Q: What does r²SCAN give for Al3 Co1 Li1 Mg1 [No. 156]?
A: The mass per unit volume is 3.34 g/cm³, the energy relative to competing phases is 196 meV atom⁻¹, the crystal binding energy relative to isolated atoms is 3.22 eV per atom and the total density of states (TDOS) at EF is 0.26 per eV per atom.

Task: estimate the r²SCAN result for Ba1 Ge2 K1 Pt6 [No. 107].
Answer: mass per unit volume 12.49 g/cm³, crystal binding energy relative to isolated atoms 5.03 eV per atom and total density of states (TDOS) at EF 0.27 per eV per atom

Q: What does vdW-DF3-opt2 give for Ba1 F1 [No. 129]?
A: The mass per unit volume is 3.89 g/cm³, the energy relative to competing phases is 95 meV atom⁻¹ and the total density of states (TDOS) at EF is 0.74 per eV per atom.

Task: estimate the rev-vdW-DF2 result for Br1 I1 Zr1 [No. 31].
Answer: mass per unit volume 5.77 g/cm³

Q: What does GGA-PBEsol give for hexagonal ZrRuAs?
A: The mass per unit volume is 9.21 g/cm³ and the total density of states (TDOS) at EF is 0.79 per eV per atom.

Task: estimate the GGA-PBEsol result for CaPt2Al2 [I4/mmm].
Answer: mass per unit volume 8.70 g/cm³ and total density of states (TDOS) at EF 0.41 per eV per atom

Task: estimate the r²SCAN result for F1 Nb1 O3 Rb2 [No. 107].
Answer: mass per unit volume 4.74 g/cm³, energy relative to competing phases -5 meV atom⁻¹ and crystal binding energy relative to isolated atoms 5.26 eV per atom

Q: What does r²SCAN give for Cl1 Cu1 [No. 225]?
A: The mass per unit volume is 5.00 g/cm³ and the energy relative to competing phases is 198 meV atom⁻¹.
When Cl1 Cu1 (nantokite, F-43m) is measured, the density is 4.136 g/cm³ (synthetic).

Task: estimate the r²SCAN result for CaLaH5 [R-3m].
Answer: mass per unit volume 3.56 g/cm³, energy relative to competing phases 30 meV atom⁻¹ and crystal binding energy relative to isolated atoms 3.18 eV per atom

Task: estimate the GGA-PBEsol result for La1 P2 Ru2 [No. 139].
Answer: mass per unit volume 7.85 g/cm³ and total density of states (TDOS) at EF 0.48 per eV per atom

Q: What does r²SCAN give for CaAl2SiO6 [P21/c]?
A: The mass per unit volume is 3.44 g/cm³, the energy relative to competing phases is 24 meV atom⁻¹ and the crystal binding energy relative to isolated atoms is 6.39 eV per atom.
As measured, CaAl2SiO6 (Ca-Al-pyroxene, C2/c) has a density of 3.438 g/cm³ (298 K).

Q: What does r²SCAN give for Sm2CdGe2 [P4/mbm]?
A: The mass per unit volume is 7.88 g/cm³, the energy relative to competing phases is -48 meV atom⁻¹ and the total density of states (TDOS) at EF is 0.30 per eV per atom.

Q: What does r²SCAN+rVV10 give for In1 Lu1 O2 [No. 160]?
A: The mass per unit volume is 8.16 g/cm³, the energy relative to competing phases is 288 meV atom⁻¹ and the crystal binding energy relative to isolated atoms is 5.79 eV per atom.

Q: What does optB86b-vdW give for Na2 O1 Sn1 Te1 [No. 71]?
A: The mass per unit volume is 4.11 g/cm³.

Task: estimate the r²SCAN result for As1 Te1 Zr2 [No. 194].
Answer: mass per unit volume 7.03 g/cm³, energy relative to competing phases -7 meV atom⁻¹, crystal binding energy relative to isolated atoms 5.32 eV per atom and total density of states (TDOS) at EF 0.42 per eV per atom

Task: estimate the r²SCAN result for Cl6 Mg1 O4 Tb4 [No. 164].
Answer: mass per unit volume 4.95 g/cm³ and energy relative to competing phases 5 meV atom⁻¹

Q: What does r²SCAN+rVV10 give for Ga1 Mg2 N1 [No. 194]?
A: The mass per unit volume is 3.58 g/cm³, the energy relative to competing phases is 137 meV atom⁻¹, the crystal binding energy relative to isolated atoms is 3.39 eV per atom and the total density of states (TDOS) at EF is 0.27 per eV per atom.

Q: What does GGA-PBEsol give for purple plague (AuAl2) [Fm-3m]?
A: The mass per unit volume is 7.70 g/cm³ and the total density of states (TDOS) at EF is 0.30 per eV per atom.
When it is measured, the density is 7.71 g/cm³ (fcc, X-ray density from lattice constant).

Task: estimate the r²SCAN result for Ag1 S2 Y1 [No. 109].
Answer: mass per unit volume 4.92 g/cm³ and energy relative to competing phases 22 meV atom⁻¹

Q: What does r²SCAN give for F1 Mg1 N1 Zn1 [No. 26]?
A: The mass per unit volume is 3.10 g/cm³ and the crystal binding energy relative to isolated atoms is 3.78 eV per atom.

Q: What does r²SCAN+rVV10 give for Lu1 Sb1 Sc1 [No. 129]?
A: The mass per unit volume is 7.80 g/cm³, the energy relative to competing phases is -46 meV atom⁻¹, the crystal binding energy relative to isolated atoms is 4.79 eV per atom and the total density of states (TDOS) at EF is 0.54 per eV per atom.

Q: What does r²SCAN give for Ra2TiSnO6 [Fm-3m]?
A: The mass per unit volume is 8.52 g/cm³, the energy relative to competing phases is 4 meV atom⁻¹ and the crystal binding energy relative to isolated atoms is 5.62 eV per atom.

Task: estimate the r²SCAN result for B1 Ca1 Pt2 [No. 180].
Answer: mass per unit volume 11.27 g/cm³, energy relative to competing phases -11 meV atom⁻¹, crystal binding energy relative to isolated atoms 5.77 eV per atom and total density of states (TDOS) at EF 0.42 per eV per atom

Q: What does r²SCAN+rVV10 give for Pd2TeCl2 [C2/c]?
A: The mass per unit volume is 5.82 g/cm³, the energy relative to competing phases is 21 meV atom⁻¹ and the crystal binding energy relative to isolated atoms is 3.38 eV per atom.